{"formula": "CsKH2Cl4", "sg": "I422", "xc": "HSE06", "theoretical energy gap [eV]": 6.53}
{"formula": "SrLa₂S₂F₄", "sg": "I4/mmm", "case": "(001) plane strained biaxially by +0.5%", "xc": "HSE06", "volume per atom [Å^3/atom]": 18.2}